DFT results

compound; space group; system; theory; remark; result
polar o-phase (Pca21) HfO2 (100) film with 6 layers of metal ions and vacuum on both sides; -; polar axis c, with 2 × (O replaced by 2 F) on each face per 25 Å² cell; r²SCAN+rVV10; "not checked against measurements; the k-mesh can miss a band edge"; depth of the bulk conduction band minimum below the mean vacuum level of the two faces 4.47 eV
dissociative attachment process e + ZrFCl → F + ZrCl⁻ in the gas phase; -; -; PBE0-D3(BJ)//ωB97X-D3(BJ); not checked against measurements; thermodynamic energy threshold E_thr at 0 K 5.71 eV
amorphous In-Ga-Zn oxide (In:Ga:Zn = 1:2:1); -; "Ga atom (bonded to 4 O; to 5 O without the defect; 3.78 Å from the defect) at an O vacancy holding one H (charge -1; as H on metal; the missing O was bonded to 2 In and 1 Ga; nearest metals Ga at 1.6 Å, In at 1.9 Å, In at 2.3 Å, In at 3.2 Å and Zn at 3.3 Å)"; LAK on r²SCAN geometries; "such values missed their lab check; a learned potential made the glass; metals trap two of the electrons, and in HSE06 such forms are almost never as stable as charge +1"; ⁷¹Ga QCC (C_Q) 21.5 MHz
Ruddlesden-Popper Sr3Ti2O7 with 1 Ba for Sr in 2 formula units; -; stress-free, space group Cmmm, the ideal Ruddlesden-Popper cell's axes a ≤ b, single domain at 0 K and fixed strain; r²SCAN+rVV10 with PBEsol's Born charges and ε∞; this method missed its lab check; "secant permittivity along b between ±1 MV/cm 128; induced polarization ΔP along b at E = 1 MV/cm 11.26 μC/cm²; ESD at 1 MV/cm along b 4.75 J/cm³"
fcc Cu(111) with one adsorbed H atom per cell; -; 89 Å² surface cell; PBEsol + Boltzmann transport; the same calculation in r2SCAN missed its lab check; "diffusivity of surface scattering, 1 - p (0 if perfectly specular) 0.372; thickness-normalized surface resistivity contribution, Δρ·t per surface, thick film 4.29 μΩ cm nm; σd (diffuse scattering, per defect) 15.1 Å²; increase in ρt over the clean surface, normalized to 1 defect per nm² 1.75 μΩ cm nm"
short-circuited MIM structure (insulator: wurtzite GaN(0001), electrodes: RuAl(110)); -; 8 cation planes thick, CsCl-type RuAl strained to fit the film, abrupt single-domain model, at the interface that the polarization points away from; r²SCAN+rVV10; "not checked against measurements; the electrode is strained by up to 7.6%"; "areal number density of film N to electrode Ru contacts 9.1 per nm²; shortest contact distance between film N and electrode Ru atoms 2.12 Å; average N–Ru contact length (N in the film, Ru in the electrode) 2.16 Å; areal number density of film Ga to electrode Ru contacts 9.1 per nm²; shortest contact distance between film Ga and electrode Ru atoms 2.77 Å; average Ga–Ru contact length (Ga in the film, Ru in the electrode) 2.93 Å"
GaMe3 adsorbed on fluorinated bixbyite In2O3(111), with 3.4 bridging F per nm²; -; coverage 0.56 per nm², intact; r²SCAN+rVV10; at best metastable, as a reacted form is lower in r2SCAN+rVV10; "min. d(C–In), adsorbate C to surface In 2.43 Å; min. d(Ga–O), adsorbate Ga to surface O 2.01 Å; maximum change in Ga–C bond length upon adsorption 0.213 Å"
an isolated pair of neutral Li and Pb atoms; -; lowest electronic state found, classical scattering by the repulsive part of the potential, Pb striking Li at rest, by laboratory energy; scalar-relativistic r²SCAN; not checked against measurements; "Sn at 3086 eV 477 eV Å²; Sn at 9257 eV 760 eV Å²; Sn at 30856 eV 1110 eV Å²; Sn at 92568 eV 1400 eV Å²"
hydroxyl-covered wurtzite-type ZnO(0001) bearing 5.6 bridge-bonded OH groups per square nanometer; -; adsorbed product of the step O-H* + WF6 → O-WF5* + HF, coverage 0.92 per nm²; r²SCAN on r²SCAN+rVV10 geometries; "the slab has an unscreened polarization field; the product may have lower forms"; ΔVL on adsorption with respect to the adsorbate-free substrate 2.75 eV
amorphous In-Ga-Zn oxide (In:Ga:Zn = 3:1:1); -; "O atom (bonded to 3 In and 1 Zn; 3.53 Å from the defect) at an O vacancy (charge 0; the missing O was bonded to 3 In and 1 Ga; nearest metals In at 2.1 Å, In at 2.1 Å, Ga at 2.2 Å, In at 2.4 Å and In at 2.6 Å)"; DFT-r2SCAN; "not checked against measurements; a learned potential made the glass; it may ionize in a larger cell; with the core hole its sign may differ"; "O 1s BE shift (initial state only) vs. mean O BE of the defect-free film -0.06 eV; O 1s binding energy shift without final-state effects, relative to the same atom in the absence of the defect -0.05 eV"
an adlayer of SiH on Co/Si-terminated CoSi(100); -; 1.17 nm² cell; r²SCAN+rVV10//rev-vdW-DF2; "not checked against measurements; at best metastable in rev-vdW-DF2; the slab's lower magnetic state isn't used"; E_form per adsorbate (mean, 11.1 nm⁻², reference states SiH4(g), H2(g)) -0.63 eV
amorphous Si3N4 with 4.3 NH2 and 4.3 NH per nm²; -; "reaction N-H* + Ru(EtCp)2 → N-Ru(EtCp)* + EtCpH (Ru(EtCp)2 = bis(ethylcyclopentadienyl)ruthenium) at a full inhibitor layer of benzoic acid (bound by PhCOOH + NH2* → C7H5O2* + NH3; 4.3 per nm²), less one molecule per cell,, 1.16 nm² cell, gas at 10 Pa"; transition-state theory on rev-vdW-DF2//r²SCAN+rVV10; "not checked against measurements; from a constrained structure, not a true saddle; its edge-sharing tetrahedra may be unusually reactive; one patch of a glass that a learned potential made; the final products' energy is unknown; the slab has a lower form; with estimated vibrations"; "log10 of the site-normalised net rate (s⁻¹) at 150 °C, parallel reactions not considered -58.1; log10 of the site-normalised net rate (s⁻¹) at 250 °C, parallel reactions not considered -47.3; log10 of the site-normalised net rate (s⁻¹) at 350 °C, parallel reactions not considered -39.9"
O2 interstitial in melt-quenched amorphous InGaZnO4 (quench rate: 270 K/ps); -; charge -2, as a peroxide ion, with O bonded to In at 2.21 Å, In at 2.25 Å, and O bonded to Zn at 1.90 Å, Ga at 2.05 Å; DFT-r2SCAN; a learned potential made the glass; "O–O bond length 1.470 Å; ω_max of the defect (harmonic, host fixed) 862 1/cm; average Bader charge of those O atoms -0.69 e"
reaction CoCp(CO)2* → CoCp(CO)* + CO* on Al/Co-terminated CoAl(110); -; -; RPBE//rev-vdW-DF2; "this method puts whole depositions too far uphill; the program warned about an electronic state"; reaction energy with each species adsorbed separately -0.81 eV
InP (indium phosphide); F-43m; in biaxial tension in (111), equal strains in the plane, free along its normal; DFT-r2SCAN; -; "through-thickness strain at 12% equibiaxial strain -5.5 %; through-thickness strain at 14% equibiaxial strain -6.2 %; through-thickness strain at 16% equibiaxial strain -6.9 %; through-thickness strain at 18% equibiaxial strain -7.5 %; through-thickness strain at 20% equibiaxial strain -8.2 %; through-thickness strain at 22% equibiaxial strain -8.8 %"
SnNbS2; P6_3/mmc; r2SCAN structure; HSE06 + Boltzmann transport with a constant relaxation time; "the same calculation in r2SCAN missed its lab check on Hall coefficients for a constant mean free path; the mean Hall coefficient's sign depends on the scattering that is assumed; so anisotropic that a polycrystal's value can lie far from the mean"; "ordinary low-field Hall coefficient RH for B ∥ a at 295 K (negative for electrons) 1.54 ×10⁻¹⁰ m³/C; low-field ordinary Hall coefficient RH at 295 K for B ∥ c 0.255 ×10⁻¹⁰ m³/C; direction-averaged ordinary low-field Hall coefficient RH at 295 K (negative for electrons) 1.11 ×10⁻¹⁰ m³/C"
amorphous In-Ga-O with In:Ga = 1:1; -; O atom (bonded to 1 In and 2 Ga at 1.84 to 2.19 Å), defect-free, quenched sample 3; HSE06 on r²SCAN geometries; "such values missed their lab check; a learned potential made the glass"; ¹⁷O quadrupolar coupling constant C_Q 5.24 MHz
gaseous SnHBr2; -; name: dibromohydridotin; ωB97M-V//ωB97X-D3(BJ); -; "Sn 5p contribution to the orbital occupied by the extra electron at the optimized anion geometry 36 %; Br 4p contribution to the orbital occupied by the extra electron at the optimized anion geometry 27 %; Sn 5s contribution to the orbital occupied by the extra electron at the optimized anion geometry 22 %; H 1s contribution to the orbital occupied by the extra electron at the optimized anion geometry 13 %; RMS orbital radius of the additional electron in the relaxed negative ion 2.2 Å"
Li2CuAs; P63/mmc; r2SCAN structure; DFT-PBEsol; -; "(ρ₀λ)_a, constant mean free path 37.5 ×10⁻¹⁶ Ω m²; product of bulk resistivity and electron mean free path for current along c, with constant mean free path 128 ×10⁻¹⁶ Ω m²; resistivity times electron mean free path (same λ for all states, from the directional mean of the conductivity) 49.1 ×10⁻¹⁶ Ω m²"
Mo2N(001) slab (β phase, Mo/N termination) with Mo(HCl)(NH2)Cl adsorbed; -; -; rev-vdW-DF2; some starts fell apart, so it may be short-lived; intra-adsorbate N–H bond length 1.03 Å
single O adatom on monolayer WSe2; -; -; transition-state theory on r²SCAN+rVV10; "this method missed its lab check on barriers; the saddle lies beneath the surface"; "hopping rate per path in the easiest direction at 25 °C 2.6e-27 s⁻¹; hopping rate per path in the easiest direction at 100 °C 2.5e-19 s⁻¹; hopping rate per path in the easiest direction at 250 °C 3.4e-10 s⁻¹; hopping rate per path in the easiest direction at 400 °C 4e-05 s⁻¹"
gas-phase dissociation Zn(OSiMe3)⁻ → Zn + OSiMe3⁻; -; -; ωB97M-V//ωB97X-D3(BJ); not checked against measurements; energy of dissociation at 0 K 1.01 eV
bare W(110); -; "reaction [C4H9O3P]H* + HfCp2Me2 → [C4H9O3P]Hf(C5H5)2Me* + CH4 (HfCp2Me2 = bis(cyclopentadienyl)dimethylhafnium) at a full inhibitor layer of butylphosphonic acid (bound by BuPO3H2 → PC4H10O3* + ½ H2; 5.4 per nm²), less one molecule per cell,, 1.48 nm² cell"; rev-vdW-DF2//r²SCAN+rVV10; "not checked against measurements; the reference layer relaxed to a lower form"; "ETS − E(separated reactants) 1.70 eV; ΔE, separated reactants → adsorbed products 1.37 eV; overall reaction energy, separated reactants to separated products 0.92 eV"
H loss from cyclo[CCH(O)CHCHCHCH]* to the surface, giving cyclo[CCCH(O)CHCHCH]* + H*, on Rh(211); -; -; rev-vdW-DF2; -; "d(C–H) at the transition state for the bond being cleaved 1.51 Å; absolute value of the transition-state imaginary frequency, frozen slab 741 1/cm; net Bader charge of the adsorbate at the transition state -0.86 e; zero-point energy contribution to the forward activation barrier -0.15 eV"
a vacancy of N at the 180° domain wall on (10-10) in wurtzite AlN; -; the zigzag inversion boundary IDB*, at +4% biaxial strain across the polar axis, charge +1, one defect per 94 Å² of wall, wall moving held flat; PBEsol on r²SCAN+rVV10 geometries; not checked against measurements; clean-wall barrier for an equal wall area 1.765 eV
Ti at the coincidence interface of Ir(111) with β-Si3N4(0001); -; one solute atom per 1.60 nm², matched at 25:3 surface cells, rotated by 30°, Si3N4 strained by 3.2% and 3.2%; DFT-r2SCAN; "this method missed its lab check; an idealized interface, with no sites tried inside the Si3N4"; "Rice-Wang change in cleavage work per impurity atom (negative when embrittling), impurity left on the Ir side of the cleaved interface 0.30 eV; change in work of separation per unit area (solute on the Ir fracture surface) 0.03 J/m^2"
bare Mo(110) slab; -; Si(NCO)4 adsorbed, 1.12 nm² cell; optB88-vdW//r²SCAN+rVV10; not checked against measurements; molecular adsorption energy (negative if bound) -4.41 eV
ZrO2 in the polar orthorhombic Pca2_1 structure with Al replacing 12.5% and Ti replacing 6.25% of the cations, charge-balanced by vacancies on 3.12% of the O sites; -; stress-free, one quasi-random Zr26Al4Ti2O62 cell; DFT-HSE06; "not checked against measurements; the polar phase is strongly distorted; uncertain, as one strain is very soft"; "Hill bulk modulus, BH 79 GPa; G_VRH 38 GPa"
the reaction Zn(C2H5)2* → Zn(C2H5)* + C2H5* on Ir(111) precovered with 15.5 Zn per nm²; -; 1.03 nm² cell; harmonic transition-state theory on optB88-vdW//rev-vdW-DF2; "the same calculation in rev-vdW-DF2 missed its lab check on clean surfaces' barriers; may be too fast, as any rise to the separated fragments isn't counted"; "log10 of the rate constant of the forward reaction in s⁻¹ at 200 °C 9.9; log10 of the rate constant of the forward reaction in s⁻¹ at 300 °C 10.3; log10 of the rate constant of the forward reaction in s⁻¹ at 400 °C 10.5; log10 of the reactive sticking coefficient at 300 °C -1.2"
CsCl-type ruthenium aluminide; -; Au at the Al position (Au_{Al}); RPBE; not checked against measurements; isotropic elastic dipole (positive for lattice expansion) 6.4 eV
polar orthorhombic (Pca21) Hf0.5Zr0.5O2 with Ce on 25% of the cation sites; -; stress-free, one quasi-random Hf12Zr12Ce8O64 cell, uniform polarization reversal with oxygen crossing the cation planes, through Pbcm; DFT-PBEsol; not checked against measurements; "transition-state energy for polarization switching, relative to the initial polar state 144.6 meV per formula unit; ΔE between final and initial polarization states, E_final − E_initial, with dopants kept on their original sites 1.9 meV per formula unit; half the switched polarization along c 78.0 μC/cm²"
HfO2:Co (Pca2₁, 3.12% cation-site substitution, 1.56% of O sites vacant for charge balance); -; stress-free, one quasi-random Hf31CoO63 cell; r²SCAN+rVV10; not checked against measurements; "cell parameter a 5.223 Å; cell parameter b 5.014 Å; unit-cell edge c 5.053 Å"